Calculated properties

* δ′-niobium nitride [P63/mmc, No. 194], under uniaxial strain of +0.8% in the [0001] direction: SevenNet-l3i5 (machine-learned potential) energy relative to the unstrained cell 0.881 meV/atom, uniaxial stress, positive in tension 3.327 GPa
* CaSnS2 [P4/mmm, No. 123], (001) biaxial strain, ε = -3%: r2SCAN+rVV10 energy relative to the unstrained cell 23.80 meV/atom, mean in-plane stress, positive in tension -5.837 GPa
* BaSr3Ni4Si4 [I4mm, No. 107], (100) biaxial strain, ε = +2.25%: HSE (remark: doubtful) energy relative to the unstrained cell 4.872 meV/atom
* zinc-blende cadmium selenide [F-43m, No. 216], under uniaxial strain of -1.5% in the [111] direction: SevenNet-0 (machine-learned potential) energy relative to the unstrained cell 0.988 meV/atom, uniaxial stress, positive in tension -0.697 GPa